First-principles data

Carbon substituting for oxygen in polar orthorhombic zirconium oxide (on the 4a site with 3 Zr + 1 O neighbours at a mean 2.23 Å) was studied in HSE06 (remark: the host's gap may be too narrow), where its (3+/4+) level relative to the valence band maximum equals 2.46 eV, its (3+/4+) level's depth below the conduction band minimum equals 3.07 eV, its (2+/3+) level relative to the valence band maximum equals 2.91 eV, its (2+/3+) level's depth below the conduction band minimum equals 2.62 eV, its (0/2+) level relative to the valence band maximum equals 3.06 eV and its (0/2+) level's depth below the conduction band minimum equals 2.47 eV.